First-principles data

formula; symmetry; system; functional; remark; result
Sn₃S₂Se₄; Cm; sheet, number of layers: 2; HSEsol; doubtful; electron affinity 5.1 eV
NiPtSi₂; Pmn2₁; (100) surface, 3.5 Å thick film; PBE; -; work function 4.6 eV
HfZrO4; P21/m; (010) surface, 5.4 Å film; HSE06; -; computed band gap 4.6 eV
MoPBr; -; sheet; PBE; doubtful; electron affinity 3.2 eV